First-principles data

At the r²SCAN level, the (211) surface of A15 Nb3Ge (Pm-3n) shows a vacuum work function of 3.80 eV.

According to r²SCAN, ZnGa3ON3 (P1) has a volumetric mass density of 6.00 g/cc, an E_compound − E_competing phases of 32 meV atom⁻¹ and an E_coh per atom of 4.27 eV per atom.

At the r²SCAN level, a neutral N vacancy in Be2PN3 (Cmc21) (N-rich) shows an E_form of 4.62 eV.

At the r2SCAN+DMFT at 600 K with a fixed double counting level, Cr3Te4 (C2/m) (double counting: fixed, kelvin: 600) shows a minimum of the magnetic-ion character at the VBM and at the CBM (DMFT, 0 if gapless or if the gap is set by a wide band) of 0.00 %.

According to r2SCAN+rVV10, LiTlTe2 (I-42d) has an elongation of the Wulff polyhedron of 1.07, an equilibrium crystal shape (ECS) flatness of 1, a proportion of the equilibrium particle surface occupied by the dominant facet type of 32 %, a weighted surface energy γ̄ (Wulff shape) of 0.38 J m-2, an E_form (5 nm NP) of -0.415 eV per atom and an ECS sphericity of 0.96.

At the r²SCAN level, Ti8N5 (R-3m) shows a bulk modulus B of 212 GPa.

At the r2SCAN (on a learned potential's structures, which DFT didn't relax again where its forces were small, with any size correction from that potential's own relaxations) level, Gd2MoO6 (C2/c) shows an interstitial H migration barrier along the lowest-energy path of 0.398 eV.

According to r2SCAN+rVV10, In2SbSe (I41/amd) (remark: with spin-orbit coupling) has an E_compound − E_competing phases of 61 meV atom⁻¹.

According to r²SCAN, YBi15Zr16O56 (R-3m) has an E_f of -2.64 eV per atom.

At the the study of adsorption in BEEF-vdW (on RPBE's structures) level, the (100) surface of Zr4BN3 (Pm-3m) shows a BEEF-vdW ensemble uncertainty in the H adsorption energy of 0.07 eV, a Bayesian error estimate for the OH adsorption energy (BEEF-vdW) of 0.30 eV and a BEEF-vdW ensemble uncertainty in the adsorption energy difference between H and OH of 0.29 eV.

According to r²SCAN, Y2Rh2Al (Immm) has a lowest energy change on exchanging the positions of two dissimilar atoms of 1.85 eV.

According to r²SCAN, interstitial B in Y4CoGa12 (Im-3m) has a volume occupied by a single inserted B atom of 8.2 Å³ and a B-induced change in net cell magnetic moment (one atom added) of 0.00 Bohr magnetons.